Calculated properties

Q: What does HSE06-D3(BJ)//r2SCAN+rVV10 give for the etch step (*Si)3SiF + H2O(g) → (*Si)2SiF(OH) + *SiH (H2O breaking the Si-Si back bond) on Si(111), with one F on each top Si atom (1.15 nm² cell) (remark: not checked against measurements)?
A: The adsorption energy of the pre-reaction complex (negative if exothermic) is -0.18 eV and the reaction energy ΔE_r (product relative to isolated reactants) is -0.16 eV.

Task: estimate the rev-vdW-DF2//r2SCAN+rVV10 result for the etch step (*O)3SiBr + HCl(g) → (*O)3SiCl + HBr(g) (HCl replacing Br) on hydroxylated (101) face of α-cristobalite (SiO₂) bearing 4.9 Q³ silanols per nm² (in-plane cell area of 1.63 nm²) (remark: not checked against measurements).
Answer: adsorption energy of the pre-reaction complex (negative if exothermic) -0.42 eV, ΔE_rxn with reactants and products at infinite separation -0.04 eV, energy of the adsorbed products relative to the separated reactants -0.32 eV and desorption energy E_des of the volatile product 0.28 eV

Q: What does HSE06-D3(BJ)//r2SCAN+rVV10 with a CCSD(T) cluster correction give for the etch step (*N)2(*NH)SiF + H2O(g) → (*N)2SiF(OH)···*NH2 (H2O adding across the Si-N back bond (to *NH); biaxially strained by -4%) on β-Si₃N₄(0001) with surface group densities of 6.0 nm⁻² for NH₂ and 6.0 nm⁻² for NH (in-plane cell area of 1.38 nm²) (remark: not checked against measurements)?
A: The adsorption energy of the pre-reaction complex (negative if exothermic) is -0.41 eV and the reaction energy ΔE_r (product relative to isolated reactants) is 0.79 eV.

Task: estimate the rev-vdW-DF2//r2SCAN+rVV10 result for the reaction NH3(g) → NH2* + H* (dissociative adsorption; NH2 goes to the Si atom and H to the Ge atom) at neighbouring atoms of two dimers in one row (bare Si and bare Ge) on bare Si(001)-2×1 surface (surface supercell of 2.36 nm²) (remark: not checked against measurements; the adsorbed state is at another site).
Answer: precursor-state adsorption energy before reaction (negative = bound) -1.49 eV